We ran r2SCAN meta-GGA on CuAlAsO [P4/nmm] and found that its absorptive part of the interband relative permittivity at 0.5 eV is 7.8, its absorptive part of the interband relative permittivity at 0.75 eV is 6.6, its absorptive part of the interband relative permittivity at 1 eV is 7.5, its absorptive part of the interband relative permittivity at 1.25 eV is 8.1, its absorptive part of the interband relative permittivity at 1.5 eV is 13 and its absorptive part of the interband relative permittivity at 2 eV is 13. When LaNiAuGe2 [I-4m2] is calculated with r2SCAN meta-GGA, the absorptive part of the interband relative permittivity at 3 eV is 10 and the absorptive part of the interband relative permittivity at 5 eV is 9.7. We ran r2SCAN meta-GGA on the magnesium silicide MgSi [Pnma] and found that its absorptive part of the interband relative permittivity at 3 eV is 26 and its absorptive part of the interband relative permittivity at 5 eV is 7.6. When AuSi [C2/m] is calculated with r2SCAN meta-GGA, the absorptive part of the interband relative permittivity at 0.5 eV is 8.5, the absorptive part of the interband relative permittivity at 0.75 eV is 16, the absorptive part of the interband relative permittivity at 1 eV is 16, the absorptive part of the interband relative permittivity at 1.25 eV is 14, the absorptive part of the interband relative permittivity at 1.5 eV is 13 and the absorptive part of the interband relative permittivity at 2 eV is 17. We ran r2SCAN meta-GGA on BaRhAl [Pnma] and found that its absorptive part of the interband relative permittivity at 0.5 eV is 50, its absorptive part of the interband relative permittivity at 0.75 eV is 38, its absorptive part of the interband relative permittivity at 1 eV is 28, its absorptive part of the interband relative permittivity at 1.25 eV is 26, its absorptive part of the interband relative permittivity at 1.5 eV is 17 and its absorptive part of the interband relative permittivity at 2 eV is 17. When Ta4NbRu5 [P4/mmm] is calculated with r2SCAN meta-GGA, the absorptive part of the interband relative permittivity at 0.5 eV is 92, the absorptive part of the interband relative permittivity at 0.75 eV is 41, the absorptive part of the interband relative permittivity at 1 eV is 32, the absorptive part of the interband relative permittivity at 1.25 eV is 27, the absorptive part of the interband relative permittivity at 1.5 eV is 24 and the absorptive part of the interband relative permittivity at 2 eV is 23. We ran r2SCAN meta-GGA on Sc₈C₃OSe₃ [R3̄m] and found that its absorptive part of the interband relative permittivity at 3 eV is 7.8 and its absorptive part of the interband relative permittivity at 5 eV is 8.2. We ran r2SCAN meta-GGA on the Au-In-Sn compound AuInSn₂ [Cmcm] and found that its absorptive part of the interband relative permittivity at 3 eV is 9.0 and its absorptive part of the interband relative permittivity at 5 eV is 2.7. When the Pd-Pt-Cu compound Pd₆PtCu₅ [P2/m] is calculated with r2SCAN meta-GGA, the absorptive part of the interband relative permittivity at 3 eV is 10 and the absorptive part of the interband relative permittivity at 5 eV is 5.9. When the titanium gold carbide Ti₃AuC [Pm3̄m] is calculated with r2SCAN meta-GGA, the absorptive part of the interband relative permittivity at 3 eV is 21 and the absorptive part of the interband relative permittivity at 5 eV is 8.2. We ran r2SCAN meta-GGA on the copper gold arsenide Cu₅Au₆As [Immm] and found that its absorptive part of the interband relative permittivity at 0.5 eV is 107, its absorptive part of the interband relative permittivity at 0.75 eV is 89, its absorptive part of the interband relative permittivity at 1 eV is 58, its absorptive part of the interband relative permittivity at 1.25 eV is 35, its absorptive part of the interband relative permittivity at 1.5 eV is 25 and its absorptive part of the interband relative permittivity at 2 eV is 16. When the Mg-Rh-Cu compound Mg₃Rh₂Cu [P4/mmm] is calculated with r2SCAN meta-GGA, the absorptive part of the interband relative permittivity at 0.5 eV is 44, the absorptive part of the interband relative permittivity at 0.75 eV is 40, the absorptive part of the interband relative permittivity at 1 eV is 47, the absorptive part of the interband relative permittivity at 1.25 eV is 32, the absorptive part of the interband relative permittivity at 1.5 eV is 23 and the absorptive part of the interband relative permittivity at 2 eV is 16. We ran r2SCAN meta-GGA on the Cu-Zn compound Cu₁₅Zn [P4/mmm] and found that its absorptive part of the interband relative permittivity at 3 eV is 6.7 and its absorptive part of the interband relative permittivity at 5 eV is 7.2. We ran r2SCAN meta-GGA on the La-Mg-Ag compound LaMg₆Ag₂ [P4/mmm] and found that its absorptive part of the interband relative permittivity at 0.5 eV is 77, its absorptive part of the interband relative permittivity at 0.75 eV is 37, its absorptive part of the interband relative permittivity at 1 eV is 29, its absorptive part of the interband relative permittivity at 1.25 eV is 31, its absorptive part of the interband relative permittivity at 1.5 eV is 30 and its absorptive part of the interband relative permittivity at 2 eV is 18. We ran r2SCAN meta-GGA on CaCu5-type ThFe₅ and found that its absorptive part of the interband relative permittivity at 3 eV is 16 and its absorptive part of the interband relative permittivity at 5 eV is 8.6. We ran r2SCAN meta-GGA on the Ba-Au-Sn compound BaAuSn₂ [C2/c] and found that its absorptive part of the interband relative permittivity at 3 eV is 13 and its absorptive part of the interband relative permittivity at 5 eV is 5.8. When the Ca-Pt-Cu-Ga compound CaPtCuGa₂ [I4̄m2] is calculated with r2SCAN meta-GGA, the absorptive part of the interband relative permittivity at 3 eV is 4.7 and the absorptive part of the interband relative permittivity at 5 eV is 6.7. When the La-Ru-Ga compound La₅RuGa₂ [Pbam] is calculated with r2SCAN meta-GGA, the absorptive part of the interband relative permittivity at 3 eV is 12 and the absorptive part of the interband relative permittivity at 5 eV is 7.0. We ran r2SCAN meta-GGA on Y4ScIn2 [R-3m] and found that its absorptive part of the interband relative permittivity at 0.5 eV is 37, its absorptive part of the interband relative permittivity at 0.75 eV is 32, its absorptive part of the interband relative permittivity at 1 eV is 23, its absorptive part of the interband relative permittivity at 1.25 eV is 23, its absorptive part of the interband relative permittivity at 1.5 eV is 21 and its absorptive part of the interband relative permittivity at 2 eV is 17. We ran r2SCAN meta-GGA on MgRh2Ga2 [P4/mbm] and found that its absorptive part of the interband relative permittivity at 3 eV is 6.6 and its absorptive part of the interband relative permittivity at 5 eV is 7.6. When the copper tin sulfide Cu₃SnS₄ [P4̄3m] is calculated with r2SCAN meta-GGA, the absorptive part of the interband relative permittivity at 0.5 eV is 19, the absorptive part of the interband relative permittivity at 0.75 eV is 4.1, the absorptive part of the interband relative permittivity at 1 eV is 1.9, the absorptive part of the interband relative permittivity at 1.25 eV is 1.1, the absorptive part of the interband relative permittivity at 1.5 eV is 1.2 and the absorptive part of the interband relative permittivity at 2 eV is 2.5. We ran r2SCAN meta-GGA on Hf2ZrTiN4 [P2/m] and found that its absorptive part of the interband relative permittivity at 0.5 eV is 71, its absorptive part of the interband relative permittivity at 0.75 eV is 29, its absorptive part of the interband relative permittivity at 1 eV is 12, its absorptive part of the interband relative permittivity at 1.25 eV is 6.9, its absorptive part of the interband relative permittivity at 1.5 eV is 5.1 and its absorptive part of the interband relative permittivity at 2 eV is 3.1. We ran r2SCAN meta-GGA on the Li-Ni-Al compound Li₂NiAl₈ [P4/mmm] and found that its absorptive part of the interband relative permittivity at 3 eV is 17 and its absorptive part of the interband relative permittivity at 5 eV is 3.9. When the Ca-Zn-Al compound Ca₂ZnAl₇ [P4mm] is calculated with r2SCAN meta-GGA, the absorptive part of the interband relative permittivity at 3 eV is 24 and the absorptive part of the interband relative permittivity at 5 eV is 4.0. We ran r2SCAN meta-GGA on the neodymium platinum boride NdPt₃B [P4mm] and found that its absorptive part of the interband relative permittivity at 0.5 eV is 10, its absorptive part of the interband relative permittivity at 0.75 eV is 20, its absorptive part of the interband relative permittivity at 1 eV is 34, its absorptive part of the interband relative permittivity at 1.25 eV is 38, its absorptive part of the interband relative permittivity at 1.5 eV is 36 and its absorptive part of the interband relative permittivity at 2 eV is 35. We ran r2SCAN meta-GGA on ScNi6Sn6 [P6/mmm] and found that its absorptive part of the interband relative permittivity at 3 eV is 15 and its absorptive part of the interband relative permittivity at 5 eV is 11. We ran r2SCAN meta-GGA on ScPd15Cu4 [P4/mmm] and found that its absorptive part of the interband relative permittivity at 3 eV is 11 and its absorptive part of the interband relative permittivity at 5 eV is 6.2. When Sc₄PSe₃ [Cmmm] is calculated with r2SCAN meta-GGA, the absorptive part of the interband relative permittivity at 3 eV is 4.6 and the absorptive part of the interband relative permittivity at 5 eV is 9.4. We ran r2SCAN meta-GGA on the Ag-Au-Zn compound AgAu₈Zn₆ [R3̄] and found that its absorptive part of the interband relative permittivity at 0.5 eV is 117, its absorptive part of the interband relative permittivity at 0.75 eV is 78, its absorptive part of the interband relative permittivity at 1 eV is 56, its absorptive part of the interband relative permittivity at 1.25 eV is 43, its absorptive part of the interband relative permittivity at 1.5 eV is 29 and its absorptive part of the interband relative permittivity at 2 eV is 13. When the Mo-Ru compound MoRu₂ [P6₃/mmc] is calculated with r2SCAN meta-GGA, the absorptive part of the interband relative permittivity at 0.5 eV is 138, the absorptive part of the interband relative permittivity at 0.75 eV is 91, the absorptive part of the interband relative permittivity at 1 eV is 90, the absorptive part of the interband relative permittivity at 1.25 eV is 77, the absorptive part of the interband relative permittivity at 1.5 eV is 71 and the absorptive part of the interband relative permittivity at 2 eV is 49. We ran r2SCAN meta-GGA on the yttrium nickel silicide YNi₂Si₂ [P4/nmm] and found that its absorptive part of the interband relative permittivity at 3 eV is 10 and its absorptive part of the interband relative permittivity at 5 eV is 8.2. We ran r2SCAN meta-GGA on BaSrCa2Zn [P4/mmm] and found that its absorptive part of the interband relative permittivity at 3 eV is 3.3 and its absorptive part of the interband relative permittivity at 5 eV is 2.8.